Formula  Symmetry  Case  Method  Remark  Result
1T-VS₂  P3̄m1  constrained to the TaS₂ lattice  LDA  -  Fermi velocity averaged over the Fermi surface 2.551 10⁵ m/s; largest atomic spin magnetic moment 0.480 μ_B
Ni2GeSi  Pmm2  +1% biaxial strain in the (001) plane  PBEsol  -  maximum distance from Ni to its first-shell neighbors 2.711 Å; strain perpendicular to the (001) plane -0.650 %
TaRu  R-3m  -  rev-vdW-DF2  -  density of electronic states g(E) within roughly 0.2 eV on either side of the Fermi level 1.065 states/eV per atom; Fermi velocity averaged over the Fermi surface 4.864 10⁵ m/s
TaVSe₅  Pm  -  PET-OMAD-S (machine-learned potential)  doubtful: it relaxed to a cell whose proportions differ from the given one's by over 8%; without LO-TO splitting  ω_max(Γ) 431 1/cm